First-principles data

Si(100)-2×1 with the dangling bond of every dimer atom saturated by one H, etch step (*Si)2(*SiH)Si• + NF3(g) → (*Si)2(*SiH)SiF + NF2(g) (the dangling bond taking F from NF3), lateral cell size: 1.18 nm²; HSE06-D3(BJ)//r²SCAN+rVV10 (remark: this method missed its lab check on barriers; semilocal DFT tends to lower or remove radicals' barriers); activation barrier (from the adsorbed state) 0.26 eV; transition-state energy (relative to the separated reactants) 0.15 eV; reverse barrier (from the adsorbed products) 3.45 eV; overall barrier (largest rise from any state to a later one, desorption included) 0.26 eV
hydroxylated α-cristobalite SiO2(101) (single silanols, 4.9 OH/nm²), reaction OH* + NH3 → NH2* + H2O (surface group's replacement), computational cell spanning 1.63 nm^2; RPBE//r²SCAN+rVV10 (remark: not checked against measurements; a higher saddle may lie on the way); activation barrier (from the adsorbed state) 2.09 eV; transition-state energy (relative to the separated reactants) 1.66 eV; reverse barrier (from the adsorbed products) 1.59 eV
hydroxylated α-Al2O3(0001) slab carrying 15.3 bridging OH groups per square nanometre, reaction O-H* + TiF4 → O-TiF3* + HF (first ligand exchange), computational cell spanning 1.37 nm^2; rev-vdW-DF2//r²SCAN+rVV10 (remark: r2SCAN+rVV10 missed its lab check on barriers); activation barrier (from the adsorbed state) 0.35 eV; transition-state energy (relative to the separated reactants) -0.59 eV; reverse barrier (from the adsorbed products) 0.94 eV; overall barrier (largest rise from any state to a later one, desorption included) 0.79 eV
clean GaN(10-10) surface with one substitutional scandium atom at the nearest like top-layer site not directly bonded to the reacting site, reaction Ga(CH3)3(g) → Ga(CH3)2* + CH3* (dissociative adsorption; Ga(CH3)2 goes to the N atom and CH3 to the Ga atom) at two bonded surface atoms (bare Ga and bare N), 1.32 nm² simulation cell; r²SCAN+rVV10 (remark: this method missed its lab check on barriers); activation barrier (from the adsorbed state) 0.09 eV; transition-state energy (relative to the separated reactants) -1.96 eV; reverse barrier 0.61 eV
diamond(100)-(2×1):H, one H per dimer carbon atom, etch step (*C)2(*CH)CH + H2O(g) → (*C)2(*CH)C(OH) + H2(g) (H2O replacing H), lateral cell size: 1.01 nm²; HSE06-D3(BJ)//r²SCAN+rVV10 (remark: r2SCAN+rVV10 missed its lab check on barriers); activation barrier (from the adsorbed state) 4.78 eV; transition-state energy (relative to the separated reactants) 4.67 eV; reverse barrier (from the adsorbed products) 3.83 eV; overall barrier (largest rise from any state to a later one, desorption included) 4.78 eV
Nb(110) with 7.3×10¹⁴ F/cm² on its terrace, etch step *NbOF + *F → NbOF2(g) (the Nb is an adatom, and takes F from the terrace), in-plane supercell area: 1.23 nm2; r²SCAN+rVV10 (remark: not checked against measurements; a higher saddle may lie on the way; a structure isn't fully relaxed; its electronic state is in doubt); activation barrier 0.59 eV; reverse barrier (from the adsorbed products) 0.23 eV
Si3N4 (amorphous, surface NH2: 4.3 nm⁻², surface NH: 4.3 nm⁻²), etch step (*N)2(*NH)SiF + HF(g) + HF(g) → (*N)(*NH)SiF2 + *NH + HF(g) (HF breaking the Si-N back bond (to *N), with a second HF as the proton's relay), Si site with initial bond lengths Si-F 1.61 Å and Si-N 1.70, 1.78, 1.82 Å, breaking the 1.78 Å bond, 1.16 nm² cell; r²SCAN+rVV10 (remark: this method missed its lab check on barriers; a higher saddle may lie on the way; a proton is already shared or passed in the adsorbed state; its edge-sharing tetrahedra may be unusually reactive; one patch of a glass that a learned potential made; one site of one small amorphous model; the surface is metastable, as it has a lower form); activation barrier (from the adsorbed state) 1.59 eV
hydrogen-terminated germanium (111) with one Ge-H bond per top-layer atom, etch step (*Ge)GeF3 + HF(g) + HF(g) → *GeH + GeF4(g) + HF(g) (HF breaking the last Ge-Ge back bond, with a second HF as the proton's relay; once the site has reacted with 2 HF), lateral cell size: 1.25 nm²; HSE06-D3(BJ)//r²SCAN+rVV10 with a ωB97M-V cluster correction (remark: r2SCAN+rVV10 missed its lab check on barriers; other bonds change too); activation barrier (from the adsorbed state) 2.48 eV; transition-state energy (relative to the separated reactants) 1.67 eV
ZrSiO4 in non-crystalline form, reaction Si-O + NH3 → Si-NH2 + H-O of one molecule with one Si-O bond, attack on the Si of one SiO4 unit, at a 1.68 Å bond selected for a low-lying product, leaving O shared by 1 Si and 2 Zr at 101° and 129° to that bond; r²SCAN on r²SCAN+rVV10 geometries (remark: barely checked against measurements; a learned potential made the glass; other bonds change too; probably about 0.2 eV too low, to judge by coupled cluster on molecules; the search is unsure in glasses with a metal; includes the molecule's move from another atom, where it may react more easily); activation barrier (from the molecule's lowest state beside the bond) 2.64 eV
hydroxylated m-ZrO2(-111) with 4.5 bridging OH per nm², reaction O-Ti(OiPr)3* + H2O → O-Ti(OH)(OiPr)2* + iPrOH (co-reactant's ligand exchange; following O-H* + Ti(OiPr)4 → O-Ti(OiPr)3* + iPrOH; the grafted Ti is bonded to two O of the surface), computational cell spanning 1.33 nm^2; RPBE//r²SCAN+rVV10 (remark: r2SCAN+rVV10 missed its lab check on barriers); activation barrier (from the adsorbed state) 1.14 eV; transition-state energy (relative to the separated reactants) 0.94 eV; reverse barrier (from the adsorbed products) 0.08 eV; overall barrier (largest rise from any state to a later one, desorption included) 1.14 eV
monolayer MoSe2, etch step F2(g) → 2 F (together on 1 Se) (F2 breaking its F-F bond), 1.51 nm² cell; r²SCAN+rVV10 (remark: not checked against measurements; no saddle was found); activation barrier (from the start of the path) 0.00 eV
NiCl2(10-14) slab, ligand transfer Cl* + BBr3 → Br* + BClBr2, which hands Br to a top Ni atom (originally bonded to 5 Cl), in-plane supercell area: 1.44 nm2; rev-vdW-DF2//r²SCAN+rVV10 (remark: r2SCAN+rVV10 missed its lab check on barriers; a lower path may exist; the saddle may be that of another motion); activation barrier (from the adsorbed state) 1.34 eV; transition-state energy (relative to the separated reactants) 0.53 eV; reverse barrier (from an intermediate) 1.25 eV; overall barrier (largest rise from any state to a later one, desorption included) 1.34 eV
α-AlF3 (11-20), ligand transfer F* + B(CH3)3 → CH3* + BF(CH3)2, which hands CH3 to a top Al atom (originally bonded to 5 F), in-plane supercell area: 1.39 nm2; RPBE//r²SCAN+rVV10 (remark: r2SCAN+rVV10 missed its lab check on barriers); activation barrier (from the adsorbed state) 0.24 eV; transition-state energy (relative to the separated reactants) 0.74 eV; reverse barrier (from the adsorbed products) 0.22 eV
pristine Pd(111) surface, reaction N2H4 → NH2* + NH2* (dissociative adsorption), 1.05 nm² simulation cell; r²SCAN+rVV10 (remark: this method missed its lab check on barriers; r2SCAN+rVV10's magnetism here may be an artefact); activation barrier (from the adsorbed state) 0.94 eV; transition-state energy (relative to the separated reactants) -0.37 eV; reverse barrier 1.75 eV
GaN(10-10), with one NH2 on each top Ga and one H on each top N, reaction NH2* + MeOH → OMe* + NH3 (surface group's replacement), 0.99 nm² cell; rev-vdW-DF2//r²SCAN+rVV10 (remark: not checked against measurements); activation barrier (from the adsorbed state) 0.95 eV; transition-state energy (relative to the separated reactants) 0.34 eV; reverse barrier (from the adsorbed products) 0.96 eV
Si0.5Ge0.5(100) with OH-terminated Si and H-terminated Ge on every dimer, on alternate sides of the row, reaction O-H* + Si2Cl6 → O-Si(SiCl3)Cl2* + HCl (first ligand exchange; SiCl3 = trichlorosilyl), 1.22 nm² simulation cell; ωB97M-V//r²SCAN+rVV10 with a CCSD(T) cluster correction (remark: r2SCAN+rVV10 missed its lab check on barriers; one random arrangement of the alloy); activation barrier (from the adsorbed state) 0.69 eV; transition-state energy (relative to the separated reactants) 0.04 eV; reverse barrier (from the adsorbed products) 1.09 eV; overall barrier (largest rise from any state to a later one, desorption included) 0.69 eV
a-HfO2, surface OH number density = 6.7 per nm², etch step *Hf + *OH + HF(g) + NH3(g) → *Hf-F + H2O(g) + NH3(g) (HF turning OH into H2O, with NH3 as the proton's relay), in-plane supercell area: 1.19 nm2; rev-vdW-DF2//r²SCAN+rVV10 (remark: not checked against measurements; a higher saddle may lie on the way; one patch of a glass that a learned potential made; the saddle covers only a later part of the step); activation barrier (from the start of the path) 0.05 eV; transition-state energy (relative to the separated reactants) -1.51 eV
BaF2(111) slab, ligand transfer F* + AlCl(CH3)2 → CH3* + AlFCl(CH3), which hands CH3 to a top Ba atom (originally bonded to 7 F), in-plane supercell area: 1.48 nm2; RPBE//r²SCAN+rVV10 (remark: r2SCAN+rVV10 missed its lab check on barriers; a higher saddle may lie on the way; a lower path may exist); activation barrier (from the adsorbed state) 2.65 eV; transition-state energy (relative to the separated reactants) 1.62 eV; reverse barrier (from the adsorbed products) 1.64 eV; overall barrier (largest rise from any state to a later one, desorption included) 2.65 eV
clean Ge(001)-2×1, reaction SbH3(g) → SbH2* + H* (dissociative adsorption; SbH2 goes to the Ge atom and H to the Sn atom) at the two atoms of one dimer (bare Ge and bare Sn), 2.56 nm² cell; HSE06-D3(BJ)//r²SCAN+rVV10 (remark: r2SCAN+rVV10 missed its lab check on barriers; a barrierless path may exist; a lower path may exist); activation barrier (from the adsorbed state) 0.88 eV; transition-state energy (relative to the separated reactants) -0.18 eV; reverse barrier 1.57 eV
Si4O5N2 in non-crystalline form, reaction Si-N + H2 → Si-H + H-N of one molecule with one Si-N bond, at the bond with the lowest TS energy found; r²SCAN+rVV10 (remark: barely checked against measurements; a learned potential made the glass; probably about 0.2 eV too low, to judge by coupled cluster on molecules); activation barrier (from the molecule's lowest state beside the bond) 0.92 eV
F-terminated β-Ga2O3(010) (11.6 F/nm²), ligand transfer F* + TiBr4 → Br* + TiFBr3, which hands Br to a top Ga atom (originally bonded to 3 F and 2 O), in-plane supercell area: 1.37 nm2; r²SCAN+rVV10 (remark: this method missed its lab check on barriers; a higher saddle may lie on the way; the surface is metastable, as it has a lower form); activation barrier (from the adsorbed state) 0.55 eV; transition-state energy (relative to the separated reactants) -1.02 eV; reverse barrier (from the adsorbed products) 0.38 eV
F-terminated bixbyite In2O3(111) (3.4 F nm⁻²), ligand transfer F* + Si(CH3)4 → CH3* + SiF(CH3)3, which hands CH3 to a top In atom (originally bonded to 3 O and 3 F), in-plane supercell area: 1.78 nm2; RPBE//r²SCAN+rVV10 (remark: r2SCAN+rVV10 missed its lab check on barriers; the reagent may bind far more strongly at the surface's O); activation barrier (from the adsorbed state) 2.10 eV; overall barrier (largest rise from any state to a later one, desorption included) 2.40 eV
hydroxylated rutile SnO2(110) with 4.7 terminal OH and 4.7 μ-OH per nm², reaction O-SnCl3* + H2O → O-SnCl2(OH)* + HCl (co-reactant's ligand exchange; following O-H* + SnCl4 → O-SnCl3* + HCl; the grafted Sn is bonded to one O and one OH of the surface), 1.29 nm² simulation cell; HSE06-D3(BJ)//r²SCAN+rVV10 (remark: r2SCAN+rVV10 missed its lab check on barriers; sensitive to the slab's thickness); activation barrier (from the adsorbed state) 1.07 eV; transition-state energy (relative to the separated reactants) 0.45 eV; reverse barrier (from the adsorbed products) 0.22 eV; overall barrier (largest rise from any state to a later one, desorption included) 1.23 eV
amorphous HfF4 (a-HfF4), ligand transfer F* + Si(CH3)3(NMe2) → NMe2* + SiF(CH3)3, which hands NMe2 to a top Hf atom (originally bonded to 6 F), in-plane supercell area: 1.39 nm2; rev-vdW-DF2//r²SCAN+rVV10 (remark: r2SCAN+rVV10 missed its lab check on barriers; one site of one small amorphous model); activation barrier (from the adsorbed state) 1.33 eV; transition-state energy (relative to the separated reactants) -0.04 eV; reverse barrier (from the adsorbed products) 0.74 eV; overall barrier (largest rise from any state to a later one, desorption included) 1.33 eV